First-principles data

Formula	Method	Remark	Result
amorphous Zr0.72Nb0.28O2.14	r²SCAN+rVV10	a learned potential made the glass	ρ 5.330 g/cm³; E 124 GPa; average number of nearest neighbors per cation 6.39; average bond length 2.094 angstrom; E_form -3.42 eV atom⁻¹
amorphous Ge49Sb7Te31S13	r²SCAN+rVV10	a learned potential made the glass	ρ 5.148 g/cm³; E 34.8 GPa; average CN 3.10; average bond length 2.597 angstrom; E_form 0.0172 eV atom⁻¹
amorphous Ta0.5Bi0.27Pb0.23O1.89	r²SCAN+rVV10	a learned potential made the glass	ρ 8.175 g/cm³; E 60.5 GPa; average number of nearest neighbors per cation 5.59; average bond length 2.189 angstrom; E_form -2.38 eV atom⁻¹
Ca0.7Ti0.2Mg0.05B0.05 glass	r2SCAN	a learned potential made the glass	ρ 1.852 g/cm³; average CN 12.0; average bond length 3.621 angstrom; E_form 0.134 eV atom⁻¹
amorphous Zn0.64Ge0.3Sn0.06O1.36	r²SCAN+rVV10	a learned potential made the glass	ρ 5.294 g/cm³; E 88.9 GPa; average number of nearest neighbors per cation 4.43; average bond length 1.938 angstrom; E_form -1.66 eV atom⁻¹
amorphous Ge0.49Te0.27Se0.24	r²SCAN+rVV10	a learned potential made the glass	ρ 5.208 g/cm³; E 29.8 GPa; average CN 2.96; average bond length 2.615 angstrom; E_form -0.0220 eV atom⁻¹
amorphous As0.08Te0.6S0.32	r²SCAN+rVV10	a learned potential made the glass	ρ 4.791 g/cm³; E 18.3 GPa; average CN 2.27; average bond length 2.596 angstrom; E_form 0.0976 eV atom⁻¹
Fe0.6Al0.12Cr0.06B0.22 glass	r2SCAN	a learned potential made the glass	ρ 6.539 g/cm³; average CN 12.1; average bond length 2.478 angstrom; E_form -0.0164 eV atom⁻¹
amorphous Ge0.05Sb0.27Se0.68	r²SCAN+rVV10	a learned potential made the glass	ρ 4.953 g/cm³; E 19.2 GPa; average bond length 2.569 angstrom; E_form -0.137 eV atom⁻¹
amorphous Ge0.15As0.35Sb0.2Te0.3	r²SCAN+rVV10	a learned potential made the glass	ρ 5.437 g/cm³; E 25.7 GPa; average CN 2.90; average bond length 2.654 angstrom; E_form 0.0781 eV atom⁻¹
amorphous aluminum boron oxynitride (B/(Al+B) = 0.24, N/(N+O) = 0.24)	r²SCAN+rVV10	a learned potential made the glass	ρ 2.943 g/cm³; E 157 GPa; average number of nearest neighbors per cation 4.10; average bond length 1.756 angstrom; E_form -2.57 eV atom⁻¹
amorphous boron aluminum silicon oxynitride (Al/(B+Al+Si) = 0.33, Si/(B+Al+Si) = 0.24, N/(N+O) = 0.35)	r²SCAN+rVV10	a learned potential made the glass	ρ 2.463 g/cm³; E 106 GPa; average number of nearest neighbors per cation 3.63; average bond length 1.637 angstrom; E_form -2.15 eV atom⁻¹